compound & symmetry & theory & result & observed \\
\hline
RaNiMn2O6 & Cm & r²SCAN+U & V/N 13.8 Å^3/atom & - \\
ScAl2N3 & Cmc21 & HSE & net magnetization 0.00 μB per atom & - \\
CeFeNi$_4$ & Cmmm, no. 65 & r²SCAN & V/N 13.9 Å^3/atom & - \\
NaNiF$_4$ & P2$_1$/c, no. 14 & r²SCAN+U & calculated minimum direct band gap 1.60 eV & - \\
LuScCo$_4$B$_4$ & P4/mmm, no. 123 & r²SCAN & V/N 10.6 Å^3/atom & - \\
Tm(OH)$_3$ & Cc, no. 9 & optB86b-vdW & volumetric mass density 5.55 g/cm^3; energy relative to competing phases 24 meV per atom & Tm(OH)3 (P63/m): density 6.28 g/cm³ \\
YSc$_5$Al$_2$ & Amm2, no. 38 & GGA-PBE & V/N 22.7 Å^3/atom & - \\
Mn$_3$As$_2$ & P$\bar{3}$m1, no. 164 & r²SCAN+U & volumetric mass density 5.27 g/cm^3 & - \\